Ni1 Si1 Zn1 (Imma) (on the lattice of NiZnGa) was studied in PBEsol+DMFT, where its highest long-lived on-site d-electron moment in the paramagnetic (PM) phase equals 0.043 μ_B, its largest instantaneous d-shell moment m_inst equals 0.943 μ_B and its quasiparticle mass renormalisation equals 1.109.

Within r2SCAN, Ag2 As1 O6 Ta1 (P-1) is found to have an E_f of -1.6 eV/atom.

Within HISS, Ta3NbCr2 (P4/mmm) (remark: doubtful: the k-mesh, or the interpolation on it, may be too coarse; without LO-TO splitting) is found to have a highest-frequency Γ mode without LO–TO splitting of 319 cm^-1.

Within HSE06, As2 Fe8 P1 Sb1 (Imm2) (remark: doubtful: the cell isn't fully relaxed) is found to have a calculated bandgap energy of 0.0 eV.